With DFT-PBEsol, we obtain for ordered GaP$_{0.25}$As$_{0.25}$Sb$_{0.5}$ (Pmm2, No. 25) a transverse speed of sound in a polycrystal of 2.653 km/s and an elastic Debye temperature of 300.9 K.
Calculations on WPt (Pmma) with hybrid DFT (HSE06) yield a transverse speed of sound in a polycrystal of 2.879 km/s and an elastic Debye temperature of 386.3 K.
Calculations on ordered Si$_{1.5}$Ge$_{1.5}$N$_4$ (R-3m, No. 166) with HISS+SOC yield a transverse speed of sound in a polycrystal of 6.581 km/s and an elastic Debye temperature of 1048 K.
Calculations on Ba$_2$SrSO$_6$ (Fm-3m, No. 225) with DFT (LDA) yield a transverse speed of sound in a polycrystal of 3.418 km/s and an elastic Debye temperature of 480.3 K.
With rVV10, we obtain for Hf$_2$InN$_2$ (P2/m, No. 10) a transverse speed of sound in a polycrystal of 2.326 km/s and an elastic Debye temperature of 298.0 K.
Calculations on Ba$_2$ReH$_7$ (Cm, No. 8) with DFT-PBEsol yield a transverse speed of sound in a polycrystal of 1.496 km/s and an elastic Debye temperature of 208.4 K.
With DFT-PBEsol, we obtain for InAl$_2$As$_2$Sb (P3m1, No. 156) a transverse speed of sound in a polycrystal of 2.585 km/s and an elastic Debye temperature of 287.3 K.
Calculations on ZnIn3PTeSe3 (P1) with PET-MAD-S 1.6 (machine-learned potential) yield a transverse speed of sound in a polycrystal of 1.982 km/s and an elastic Debye temperature of 214.7 K.
With DFT-PBEsol, we obtain for Mg4S3O5 (R3) a transverse speed of sound in a polycrystal of 3.857 km/s and an elastic Debye temperature of 551.5 K.
With DFT-PBEsol, we obtain for Cu$_2$ZnSiS$_2$Se$_2$ (Fmm2, No. 42) a transverse speed of sound in a polycrystal of 2.633 km/s and an elastic Debye temperature of 328.6 K.
With PET-OMat-S (machine-learned potential), we obtain for Cu$_2$CdGeSe$_3$S (P1, No. 1) a transverse speed of sound in a polycrystal of 2.104 km/s and an elastic Debye temperature of 246.8 K.
Calculations on Ir2NiPt2 (R-3m) with DFT-PBEsol yield a transverse speed of sound in a polycrystal of 2.657 km/s and an elastic Debye temperature of 368.1 K.